Calculated properties

harmonic transition-state theory on r2SCAN+rVV10//rev-vdW-DF2 predicts that AlHCl₂* ⟶ AlCl₂* + H* at the Al-terminated (110) facet of γ-phase TiAl (remark: the same calculation in rev-vdW-DF2 missed its lab check on barriers; the slab's lower magnetic state isn't used) has a log10 of the forward rate constant in s⁻¹ (200 °C) of 12.0, a log10 of the forward rate constant in s⁻¹ (300 °C) of 12.3, a log10 of the forward rate constant in s⁻¹ (400 °C) of 12.4, a log10 of the backward rate constant in s⁻¹ (300 °C, per site at unit coverages) of 7.7 and a log10 of the reaction probability per collision from the gas (300 °C) of 0.0.

HSE06 on r2SCAN geometries gives an In atom (bonded to 5 O at 2.02 to 2.25 Å) in amorphous In-Ga-Zn oxide (In:Ga:Zn = 4:1:1) (defect-free, quenched sample 2) (remark: such values missed their lab check, which had only other elements; a learned potential made the glass) a quadrupole coupling C_Q of ¹¹⁵In of -212 MHz.

rev-vdW-DF2//r2SCAN+rVV10 predicts that the reaction MoCl5 → MoCl4* + Cl* on (0001) surface of ruthenium with all fcc hollow sites occupied by hydrogen atoms (simulation cell cross-section 1.01 nm²) (remark: r2SCAN+rVV10 missed its lab check on barriers) has a transition-state energy (relative to the separated reactants) of -0.23 eV.

ωB97M-V/SMD//B3LYP-D4 predicts that the intermediate in the aqueous cleavage of the Zn-O bond of Zn(OH)(H2O)2-OSn(OH)3 (a cluster model of an oxide of In, Ga, Zn or Sn, such as IGZO or ITO) by HCl (3 further explicit waters, etchant at 1 mol/L, its parts already together, a path on which the metal first binds the new group; at this point: with the bond whole and a new group other than water on the metal) has a Zn-O Wiberg bond order (bond to the leaving group) of 0.13, an intrinsic atomic orbital charge on the central Zn of 1.51 e, an intrinsic atomic orbital charge on the leaving O of -0.98 e and a Zn-Cl Wiberg bond order (new bond) of 0.30.

r2SCAN on PBEsol geometries gives randomly distributed Si vacancies in RhSi in Pnma (Si-site fraction 12%, overall site fraction 6.0/100) (remark: a cell changed shape, which a film might not allow) a rough share of the projected density of states at the Fermi level (on Si) of 12 % and a rough share of the projected density of states at the Fermi level (on Rh) of 88 %.

HSE06 on r2SCAN geometries predicts that an In atom (neighbours O at 2.13, 2.18, 2.19, 2.21 and 2.22 Å; nearest metal Zn at 3.12 Å; 2.1 Å from the defect) at an O vacancy (charge +1; the missing O was bonded to 1 In, 1 Ga and 2 Zn; nearest metals Ga at 1.8 Å, In at 2.1 Å, Zn at 2.3 Å, Zn at 2.5 Å and In at 3.6 Å) in amorphous InGaZnO₄ cooled from the melt at 270 K/ps (remark: not checked against measurements; a learned potential made the glass; this method's Ga and In couplings were 30 to 70% too small in two measured radicals; the isotropic part lacks core polarization; this form is never the stable one in HSE06) has an isotropic ¹¹⁵In hyperfine coupling of 728 MHz, a principal ¹¹⁵In hyperfine value (smallest in size) of 690 MHz, a principal ¹¹⁵In hyperfine value (middle in size) of 692 MHz and a principal ¹¹⁵In hyperfine value (largest in size) of 801 MHz.

optB88-vdW//rev-vdW-DF2 predicts that the formation of Mo(OH)* and Cl* from Mo(OH)Cl* on the Mo/N-terminated β-Mo₂N(001) slab (remark: the same calculation in rev-vdW-DF2 missed its lab check) has an activation barrier from the adsorbed reactant of 0.82 eV.

DD-PBE0 on HSE06 geometries gives a nearest-neighbor Hᵢ–Hᵢ pair in AlN (charge -1, spin 1/2, about C3v symmetry, nucleus: Al with 4 N at 1.84 to 1.91 Å, 3.97 Å from the atom with the most spin, mean of 3 alike) (remark: this charge is never the stable one; the isotropic part lacks core polarization) an isotropic ²⁷Al hyperfine coupling a of 41.3 MHz and an axial ²⁷Al hyperfine coupling b (A∥ = a + 2b) of 3.89 MHz.

r2SCAN predicts that Te_O in quartz (SiO₂) in P3₂21 (overall spin moment 2 μB when the defect charge is +2, 1 μB when it is +1, metastable arrangement when it is +1) (remark: one vibration describes it poorly; from an extrapolated curve; such values missed their lab check) has a Huang Rhys factor (charge +2, from the geometry of charge +1) of 38.

ωB97M-V//ωB97X-D3(BJ) predicts that the gas-phase dissociative electron attachment e⁻ + GeMeF → GeF + CH3⁻ (remark: not checked against measurements) has a thermochemical threshold energy at 0 K of 2.73 eV.

r2SCAN+rVV10//rev-vdW-DF2 gives the MoF₅* + Al* → MoF₄* + AlF* step on the (110) surface of Mo (remark: this method puts whole depositions too far uphill) a reaction energy (each species adsorbed separately) of -1.22 eV.

rev-vdW-DF2 gives an ordered monolayer of the sulfonic acid C8H18O3S (R-SO3H → RSO3* + H*, R = octyl, H* on a surface anion) on adsorbate-free Cu₂O(111) (3.23 × 10¹⁴ molecules/cm², 1 per cell) (remark: this kind of calculation missed its lab check; a non-stoichiometric surface may be more stable; includes a rearrangement of the surface) a monolayer thickness (from the uncoated surface's top atom to the molecules', not counting H) of 8.6 Å.

r2SCAN+rVV10//rev-vdW-DF2 predicts that HCl adsorbed on (112)-oriented, Si-terminated tetragonal MoSi₂ after prior adsorption of 8.1 Cl atoms/nm² (cell cross-section 1.24 nm^2) (remark: the same calculation in rev-vdW-DF2 missed its lab check on clean surfaces; the surface itself rearranges; the layer rearranges into a lower form than its reference; may include a further rebuilding of the surface) has an adsorption energy (negative if bound) of -0.20 eV and a change in adsorption energy from the clean surface (positive if weaker) of 0.09 eV.

PBE0-D3(BJ)/SMD//B3LYP-D4 gives the aqueous cleavage of the B-O bond of B(OH)2-OPO(OH)2 (a cluster model of borophosphosilicate glass) by HF with H3O⁺ (reactants plus 3 explicit H2O, preformed etchant complex conc. 1 M, associative mechanism) (remark: this method missed its lab check; the change with temperature is unreliable) a log10 of the Eyring rate per bond in s⁻¹ (80 °C, 1 mol/L of preassociated etchant) of 6.3.

r2SCAN-D4//ωB97X-D3(BJ) predicts that the gas-phase dissociation W(CO)2(N2) → W(CO)(N2) + CO (remark: not checked against measurements; a ground state's spin is unsure) has a bond dissociation energy at 0 K of 2.94 eV.

HSE06-D3(BJ)//r2SCAN+rVV10 with a CCSD(T) cluster correction gives the reaction H2(g) + Br* → H* + HBr(g) (exchange with a surface group; the two bonds swap partners) at a surface Si atom on Br-passivated Si(111) (periodic surface cell, 1.15 nm²) (remark: not checked against measurements; a higher saddle may lie on the way) an activation barrier (from the adsorbed state) of 1.70 eV, a transition-state energy (relative to the separated reactants) of 2.51 eV, a reverse barrier (from the adsorbed products) of 2.03 eV and an overall barrier (largest rise from any state to a later one, desorption included) of 2.51 eV.